Simulation summary

We ran HISS on Ca on Ga's site next to interstitial H in β-Ga2O3 [C2/m] (on the Ga site with 6 O neighbours at a mean 2.00 Å, net spin 1 μB at charge +1 and 0 μB at charge 0) (remark: the host also self-traps holes; such values missed their lab check) and found that its E_opt (vertical), hole photoionization to the valence band from charge +1 is 2.62 eV.
We ran r2SCAN+rVV10//rev-vdW-DF2 on ligand elimination from Ti(N(CH3)2)4* to Ti(N(CH3)2)3* + N(CH3)2* on the I-covered (5.5 per nm²) Si-terminated (111) face of C54-TiSi2 (1.82 nm² surface supercell) (remark: the same calculation in rev-vdW-DF2 missed its lab check on clean surfaces' barriers; the barrier may be too high, as the path starts above the reactants' lowest state; the layer rearranges into a higher form than its reference, and a lower one may exist; any barrier to entering the layer is left out) and found that its energy of the activated complex relative to the reactant in the gas phase is -0.58 eV.
We ran rev-vdW-DF2//r2SCAN+rVV10 on the etch step (*Si)(*SiH)SiBr2 + Br(g) → (*SiH)SiBr3 + *Si• (Br• breaking the Si-Si back bond; once the site has reacted with 1 HBr) on Si(110) capped by a monolayer of H, one on each topmost Si (surface unit cell of 1.25 nm²) (remark: not checked against measurements; without the halogen atom's spin-orbit coupling) and found that its reaction energy ΔEr from the isolated reactants to the product is -2.64 eV.
When Br-doped Σ3 (111)[1-10] symmetric tilt grain boundary in bcc Mo (solute at its minimum-energy site, area per solute 0.69 nm²) is calculated with r²SCAN, the minimum Br-Mo distance from the solute is 2.68 Å, the Bader charge of the Br solute is -0.65 e and the V_Vor(Br solute) is 19.2 Å³.
When a nitrogen–aluminum divacancy (VN–VAl) in 2H-AlN (net spin moment: 1 μB for charge +3, 0 μB for charge +2, metastable defect configuration for charge +2) is calculated with r2SCAN + one-dimensional multiphonon theory with HSE06 coupling (remark: the spin is unsure; may be a broken-symmetry spin state; one charge would lose its carrier to a band; the repulsion is overstated; such values missed their lab check badly, and real capture can be far faster), the hole trapping cross-section at 300 K, direct multiphonon mechanism, trap charge +2 before capture is 6.2e-24 cm².
We ran r²SCAN on a cadmium interstitial (Cd_{i}) in TiN [Fm-3m] (remark: not checked against measurements; it pushes an atom of Ti off its site) and found that its dissolution energy of Cd, referenced to bulk Cd is 14.32 eV.
We ran DD-r2SCAN on copper on the titanium site (CuTi) in rutile TiO2 [P4_2/mnm] (M_tot = 4 μ_B at q = +1, M_tot = 3 μ_B at q = 0) (remark: the same atoms are lower as another defect; depends on the cell's size; such values missed their lab check) and found that its effective phonon frequency ħΩ for charge state +1 in the +1/0 configuration coordinate diagram is 29 meV, its E_rel (q = 0, from the q = +1 geometry) is 1.18 eV, its Huang–Rhys factor in charge state 0, starting from the geometry of charge state +1 is 32, its effective phonon frequency ħΩ for charge state 0 in the +1/0 configuration coordinate diagram is 32 meV and its emission linewidth at 0 K for electron capture by the +1 charge state is 0.49 eV.
We ran r2SCAN+rVV10 on the reaction Si-O + H2 → Si-H + H-O of one molecule with one Si-O bond in amorphous Hf2Si2O5N2 (at one 1.64 Å bond picked for a low transition state, with the attacked Si bonded to 3 O and 1 N, and the leaving O to 1 Si and 2 Hf at angles of 90° and 138° to the bond) (remark: a learned potential made the glass; the attacked bond doesn't fully break) and found that its calculated supercell bandgap at the Γ point in the transition state is 3.27 eV and its calculated zone-centre energy gap of the cell at the product geometry is 3.28 eV.
We ran r²SCAN on a regular Zr-O bond near the interface of an orthorhombic Hf0.5Zr0.5O2(100) film on amorphous SiO2 (0.6 Å into the orthorhombic Hf0.5Zr0.5O2 from interface 1, total charge 0, reaction: Zr-O + H2 → Zr-H + H-O) (remark: one path at one site in one model; not checked against measurements) and found that its forward energy barrier is 1.62 eV, its reverse barrier is 0.81 eV and its reaction energy ΔEr (EFS − EIS) is 0.81 eV.
We ran r2SCAN ΔSCF on r2SCAN+rVV10 geometries on an N atom (in C2H7Cl2HfN2; bonded to N, 2 C and Hf) of the adsorbed product of the step O-HfCl3* + Me2NNH2 → O-HfCl2(NHNMe2)* + HCl (earlier: HfCl4 binds at O-H and loses Cl as HCl) on SiO2(101) (α-cristobalite, single SiOH: 4.9 nm⁻²) (θ = 0.61 nm⁻²) (remark: its lab check passed, but had no case like this; the product may have lower forms) and found that its BE(N 1s) relative to E_vac of the surface prior to adsorption (single-line experimental calibration) is 406.00 eV.
When the aqueous cleavage of the Ge-Ge bond of GeH2(GeH3)-GeH3 (a cluster model of germanium) by water (no further explicit waters, etchant at 1 mol/L, direct path with no adduct) is calculated with ωB97M-V/SMD//B3LYP-D4 (remark: this method missed its lab check; ωB97M-V's barriers for Ge and SiGe are far above those from measured etch rates), the contribution of the gas-phase electronic energy to Δ‡G at T = 25 °C is 195.2 kJ mol⁻¹, the implicit solvation contribution to the free energy barrier at 25 °C is -24.2 kJ mol⁻¹, the ZPE part of the Gibbs barrier (25 °C) is 3.5 kJ mol⁻¹, the thermal enthalpy contribution to ΔG‡ at 25 °C is -1.5 kJ mol⁻¹ and the entropic component of the activation free energy (−TΔS, 25 °C) is 24.9 kJ mol⁻¹.
When the band of the Hf-O stretch of O bonded to Hf and Mo (the lower in wavenumber of 2 such; one mode per cell) at the reacting site after the step O-H* + MoO2Cl2 → O-MoO2Cl* + HCl on amorphous HfO2 with 6.7 OH/nm² (1.2 nm² supercell) is calculated with PBEsol (remark: such values missed their lab check in r2SCAN+rVV10; one small patch, and a learned potential made the glass; the product may have lower forms), the harmonic wavenumber is 499 cm^-1.
We ran HSE06 on r2SCAN geometries on a Ga atom (bonded to 4 O at 1.81 to 1.87 Å) in amorphous InGaZnO_x (In/Ga/Zn molar ratio 1/1/4) (no defects, quench #5) (remark: such values missed their lab check; a learned potential made the glass) and found that its ⁷¹Ga QCC (C_Q) is 17.9 MHz.
We ran r2SCAN ΔSCF on an O atom (neighbours In at 2.09 Å (which has 5 O), In at 2.10 Å (5 O), In at 2.13 Å (5 O), In at 2.26 Å (5 O); 2.72 Å from the defect) at an O vacancy (charge 0; the missing O was bonded to 3 In and 2 Zn; nearest metals In at 1.5 Å, In at 2.3 Å, In at 2.4 Å, Zn at 2.4 Å and Zn at 2.5 Å) in amorphous InGaZnO_x (In/Ga/Zn molar ratio 4/1/1) (remark: not checked against measurements; a learned potential made the glass) and found that its O 1s binding energy relative to the average for oxygen in the defect-free film is 0.55 eV.
When the recoil ejection of GeH from the surface of Si0.5Ge0.5(100) surface whose Si–Ge dimers bear OH at Si and H at Ge, zigzagging across the row (1.22 nm² cell, 0 K, initial velocity along the outward normal given to the whole GeH unit, which is anchored by 3 Ge-Si bonds and whose Ge sits 2.14 Å below the top atom) is calculated with HSE06 on r2SCAN geometries (remark: not checked against measurements), the ΔE for removal of neutral GeH to infinity (all atoms frozen) is 6.46 eV.
When migration of the In_{Ca}–Va_{Ca} pair in CaF2 [Fm-3m] (path: the lowest for long-range travel, charge -1) is calculated with r²SCAN (remark: not checked against measurements), the diffusion energy barrier is 2.48 eV, the volume of migration, defined as +∂Em/∂p is 18.0 Å³, the minimum ∂Em/∂ε_biax over orientations, (001) plane, tensile strain positive is -193 meV/%, the biaxial strain sensitivity of the activation energy for migration, (001) plane, tension positive, signed maximum over orientations is -75 meV/%, the minimum strain derivative of the migration barrier over orientations, uniaxial stress along [110] (tensile strain positive) is -77 meV/% and the largest (most positive) strain coefficient of the migration energy among orientations, under uniaxial tension along [110] is 37 meV/%.